First-principles data

SrIrNiZn, (11-20) film, about 8 Å thick
functional: hybrid DFT (HSE06)
density of states N(E) averaged over approximately EF ± 0.2 eV: 0.440 states/eV per atom

Sn2MnTe4 (No. 12), (110) slab, 11.7 Å film
functional: DFT (r2SCAN)
density of states N(E) averaged over approximately EF ± 0.2 eV: 0.417 states/eV per atom
spin polarisation in the vicinity of the Fermi level: 5.98 %
maximum atom-resolved spin moment: 4.037 μB

FePt8, slab cut parallel to the (100) plane, about 8 Å thick ({110} on the underlying cubic axes), with Ag for the outermost Pt
functional: hybrid DFT (HSE06)
density of states N(E) averaged over approximately EF ± 0.2 eV: 0.364 states/eV per atom
spin polarisation in the vicinity of the Fermi level: -12.91 %
maximum atom-resolved spin moment: 3.663 μB

ThIrAl (No. 189), (10-10) slab, 18.5 Å film
functional: r2SCAN+D3(BJ)
density of states N(E) averaged over approximately EF ± 0.2 eV: 0.635 states/eV per atom

Nb4VGa3 (No. 140), (101) slab, 6.7 Å film
functional: DFT (PBEsol)
density of states N(E) averaged over approximately EF ± 0.2 eV: 0.860 states/eV per atom

Ba2SrGa (No. 123), (110) slab, 11.6 Å film
functional: DFT (r2SCAN)
density of states N(E) averaged over approximately EF ± 0.2 eV: 0.967 states/eV per atom

Mo3Cr (No. 123), (110) slab, 8.7 Å film
functional: hybrid DFT (HSE06)
density of states N(E) averaged over approximately EF ± 0.2 eV: 0.592 states/eV per atom

SnGe3 (R-3), (11-20) surface, 15.5 Å film
functional: r2SCAN+SOC
density of states N(E) averaged over approximately EF ± 0.2 eV: 0.295 states/eV per atom

Sn2SiGe2 (No. 12), (010) slab, 5.7 Å film
functional: WC
density of states N(E) averaged over approximately EF ± 0.2 eV: 0.422 states/eV per atom

Pt3Pd2, (110) film, about 8 Å thick ({100} on the underlying cubic axes)
functional: DFT (PBEsol)
density of states N(E) averaged over approximately EF ± 0.2 eV: 1.747 states/eV per atom

FeGa2Al6 (No. 189)
functional: DFT (LDA)
density of states N(E) averaged over approximately EF ± 0.2 eV: 0.331 states/eV per atom
spin polarisation in the vicinity of the Fermi level: 3.04 %
maximum atom-resolved spin moment: 0.275 μB

Sr4RhAg2 (No. 12), (110) slab, 13.2 Å film
functional: hybrid DFT (HSE06)
density of states N(E) averaged over approximately EF ± 0.2 eV: 0.565 states/eV per atom